[HISS] Sc4RhPd2In (R-3m), Au substituting for Pd, 1 in 8: DOS near E_F (about ±0.4 eV) = 0.414 states/eV per atom
[PET-MAD-S 1.6 (machine-learned potential)] intermetallic Ru3PtAl4 (No. 166): bulk modulus K = 202 GPa
[r2SCAN] Rb2N3I (P4/mbm), Se substituting for I, 1 in 8: calculated max. energy gap near E_F = 3.306 eV, calculated occupied-unoccupied gap = 0.787 eV
[DSH] cesium potassium silver antimonide Cs3KAg2Sb2 (No. 6): calculated max. energy gap near E_F = 2.019 eV, calculated occupied-unoccupied gap = 2.019 eV
[r2SCAN+D3(BJ)-ATM] intermetallic SrPtAuAl5(100) surface (No. 44), 8.2 Å thick: E_vac − E_F = 4.17 eV
[r2SCAN] zirconium palladium silicide ZrPdSi (No. 62), yttrium replacing zirconium, on 1 of 8 sublattice sites: lattice parameter a = 6.673 angstrom, b-axis length = 3.919 angstrom, c-axis length = 7.647 angstrom, ⟨d⟩ from the doped site to its 15 NNs = 3.109 angstrom, volumetric strain based on volume per atom = 1.537 %
[PBEsol] tungsten arsenide WAs2 (No. 12), germanium replacing arsenic (6-fold site), on 1 of 24 sublattice sites: energy of substitution = -0.14 eV
[HISS] indium bromide InBr2 (No. 52), (001) surface plane, 15.5 Å thick: electron affinity (EA) = 3.53 eV